First-principles data

With rVV10, we obtain for TiReSSe3 [P3m1] an E_f of -0.61 eV atom⁻¹. Calculations on cubic FeHfRuSc [F-43m, No. 216] with MACE-MPA-0 (machine-learned potential) yield an E_f of -0.46 eV atom⁻¹. With PBEsol, we obtain for tetragonal CaHfIr2Nb [I-4m2, No. 119] an E_f of -0.55 eV atom⁻¹. Calculations on monoclinic B2S2Te9 [C2, No. 5] with r2SCAN+D4 yield an E_f of 0.22 eV atom⁻¹. Calculations on orthorhombic O7TaY3 [Cmcm, No. 63] with r2SCAN yield an E_f of -3.72 eV atom⁻¹. Calculations on VZnBr4 [C2/m] with rVV10 (remark: not the ground state) yield an E_f of -1.09 eV atom⁻¹. Calculations on orthorhombic Ca2N2PdPt [Pmmm, No. 47] with LDA yield an E_f of -0.86 eV atom⁻¹. With vdW-DF2, we obtain for tetragonal CdS4W [I41/a, No. 88] (remark: doubtful: it relaxed to a cell whose proportions differ from the given one's by over 8%) an E_f of -0.78 eV atom⁻¹.